DFT results

We ran optB88-vdW//rev-vdW-DF2 on the decomposition of H2O2* to OOH* + H* over Rh(111) in the presence of coadsorbed cyclopentadienyl (Cp) at 1.9 nm⁻² (1.57 nm² cell) (remark: the same calculation in rev-vdW-DF2 missed its lab check on clean surfaces' barriers; a reactant or product has no intact minimum; further bonds break past the saddle) and found that its barrier height from the adsorbed reactant to the transition state is 0.56 eV.
When IrCl(CO)3(a) → IrCl(CO)2(a) + CO(a) on chlorine-precovered iridium (111) at 6.8 Cl nm⁻² (1.03 nm² cell) is calculated with r²SCAN+rVV10//rev-vdW-DF2 (remark: the same calculation in rev-vdW-DF2 missed its lab check on clean surfaces' barriers; the layer rearranges into a higher form than its reference, and a lower one may exist), the barrier height from the adsorbed reactant to the transition state is 0.48 eV, the ETS relative to the gas-phase reactant is -1.56 eV and the change in apparent activation energy relative to the clean surface, both measured from the gas phase is 2.37 eV.